Crystal & Symmetry & Functional & Remark & Excess enthalpy over a mechanical mixture of Amm2 Ti$_{3}$MoCo$_{2}$Si$_{3}$ and Amm2 Ti$_{3}$MoCo$_{2}$Ge$_{3}$ [meV per atom] \\
\hline
Ti3MoCo2Si2Ge & Pm & DFT (PBEsol) & doubtful: the cell and its end members may not have kept one structure & -17.52 \\